Simulation summary

| Crystal | Space group | System | Functional | Remark | Result |
|---|---|---|---|---|---|
| bare Pt(111) slab | - | surface Pt atom (bonded to 9 Pt, and to Cl of the adsorbate; level with the adsorbate-free surface's top heavy atom; one of 6 alike) beside reacted Cl2 (split into 2 × Cl (on Pt)), coverage 0.94 × 10¹⁴ cm⁻² | PBEsol ΔSCF on r2SCAN+rVV10 geometries | other products may be lower | Pt 4f7/2 BE (vs. EF, one-point calibration to experiment) 70.93 eV; XPS chemical shift of Pt 4f7/2 from the substrate component -0.13 eV |
| InAs (F-43m) with P on 3.12% of the As sites (5.6×10²⁰ cm⁻³) | - | periodic array of neutral dopants, at the undoped r2SCAN+rVV10 lattice, no spin-orbit coupling | HSE06 on r2SCAN geometries | not checked against measurements | v_doped/v_undoped (conduction band velocity, supercell folding corrected, at the filling level for one electron per dopant) 1; spectral weight of the unfolded conduction band at the level corresponding to one electron per dopant 100 %; relative P weight in conduction-band states at the one-electron-per-dopant filling level 1.3 %; projection of the pristine host conduction band onto the atom the dopant replaces, at the Fermi energy assuming one electron per dopant 1.2 % |
| amorphous GaZnO_x (Ga/Zn = 1/1) | - | O atom (bonded to 2 Ga and 1 Zn; 3.05 Å from the defect) at an O vacancy holding one H (charge +1; as H on metal; the missing O was bonded to 3 Ga; nearest metals Ga at 1.9 Å, Ga at 2.4 Å, Ga at 2.8 Å, Zn at 2.9 Å and Zn at 3.4 Å) | r2SCAN | such values missed their lab check; a learned potential made the glass | ¹⁷O quadrupole coupling C_Q (eQV_zz/h) 5.91 MHz; ηQ 0.48 |
| interstitial O in amorphous In-Zn oxide (In:Zn = 5:1) | - | at a site where it rests at charge 0 as a peroxide ion, with O bonded to In at 2.19 Å, In at 2.20 Å, In at 2.64 Å, and O bonded to In at 2.13 Å, In at 2.29 Å | DD-PBE0 | a learned potential made the glass; not checked against measurements, and a related check on crystals missed; a single hole may be bound too weakly; one site in one model; a lower form of another sort isn't counted | Ec − ε(1−/2−) 1.23 eV; ε(1−/2−) − Ev 1.30 eV |
| head-to-tail 90° (101) domain wall in tetragonal PbTiO₃ containing a substitutional Ba_Pb defect | - | defect of charge 0 located at (0, 0, 0) in the paraelectric parent cell, one per 89 Å² of wall area | r2SCAN+rVV10 | - | smallest Ba bond length, most stable domain-wall configuration 2.72 Å; QTAIM (Bader) net charge of Ba at its lowest-energy position at the domain wall 1.57 e; shortest barium bond in the energetically preferred domain 2.73 Å; Bader charge of Ba in its preferred domain 1.58 e |
| H-decorated V_O near the interface between the (100) face of orthorhombic HfO₂ and amorphous SiO₂ | - | at a depth of 0.3 Å in orthorhombic HfO₂, measured from interface 1 | HSE06 | one site in one model; the passivant doesn't stay bonded at the defect; its depth differs with its charge; not checked against measurements | ΔE_pass vs. H₂ molecules (exothermic < 0), EF at midgap of o-HfO₂ -0.56 eV |
| gas-phase protolysis Cu(acac)2 + H2O2 → Cu(acac)(OOH) + Hacac | - | Hacac: acetylacetone (enol), acac: acetylacetonate | collision-limit rate theory on PBE0-D3(BJ)//ωB97X-D3(BJ) | the same calculation in ωB97M-V missed its lab check on rates; no saddle was found, and the real rate may be far lower | upper bound on log10 k_HPL at 100 °C (k in cm³/molecule/s) -18.1; upper bound on log10 k_HPL at 200 °C (k in cm³/molecule/s) -15.8; upper bound on log10 k_HPL at 300 °C (k in cm³/molecule/s) -14.3; upper bound on log10 k_HPL at 400 °C (k in cm³/molecule/s) -13.3 |
| bare Cu(110) slab | - | N atom (in NH2; bonded to 2 H, and to 2 Cu of the surface; one of 2 alike) of the adsorbed product of the step N2H4 → NH2* + NH2* (N2H4 dissociates at its N-N bond), coverage 0.93 × 10¹⁴ cm⁻² | r2SCAN ΔSCF on r2SCAN+rVV10 geometries | not checked against measurements; the product may have lower forms | N 1s binding energy shift with respect to N bound to 2 H and another N in gaseous N₂H₄ (adsorbate-free surface's work function added) -3.81 eV; initial-state contribution to the N 1s core-level shift relative to N bonded to 2 H and N in gas-phase N₂H₄ (work function of the adsorbate-free surface added) 0.04 eV; core-hole relaxation part of the work-function-corrected ΔEB(N 1s) w.r.t. N attached to 2 H and N in gas-phase N₂H₄ (adsorbate-free surface's φ added) -3.85 eV |
| alpha-gallium sesquioxide | - | selenium-for-oxygen substitution | DD-RSH-CAM | the host's gap may be too wide | ε(5+/4+) − Ev 2.19 eV; Ec − ε(5+/4+) 3.70 eV; ε(4+/0) − Ev 3.03 eV; Ec − ε(4+/0) 2.86 eV |
| magnesium aluminium oxide spinel | Fd3̄m | cerium-for-magnesium substitution | r2SCAN | - | cerium Bader net charge at a total defect charge of +2 2.39 e; cerium Bader net charge at a total defect charge of +1 2.08 e; cerium Bader net charge at a total defect charge of 0 1.70 e |
| magnesium monoxide | Fm3̄m | sulfur-for-oxygen substitution, charge +1, spin 1/2, about D2h symmetry, nucleus: Mg with 5 O at 1.94 to 2.14 Å and 1 S at 2.32 Å, 2.32 Å from the atom with the most spin, mean of 4 alike | HSE06 | the isotropic part lacks core polarization | ²⁵Mg principal hyperfine coupling constant of smallest magnitude 0.76 MHz; ²⁵Mg A-tensor eigenvalue ranked second by absolute value 2.52 MHz; principal value of A(²⁵Mg) with the greatest magnitude 2.55 MHz |
| the reaction HCOOH* → COOH* + H* on Mo(110) precovered with 4.5 N(CH3)2 per nm² | - | 1.12 nm² cell | harmonic transition-state theory on r2SCAN+rVV10//rev-vdW-DF2 | the same calculation in rev-vdW-DF2 missed its lab check on clean surfaces' barriers; the layer rearranges into a higher form than its reference, and a lower one may exist | decadic logarithm of the forward rate coefficient in s⁻¹ at 200 °C 11.3; decadic logarithm of the forward rate coefficient in s⁻¹ at 300 °C 11.6; decadic logarithm of the forward rate coefficient in s⁻¹ at 400 °C 11.8; log10 of the reverse reaction rate per site in s⁻¹ at unit coverages and 300 °C 4.0 |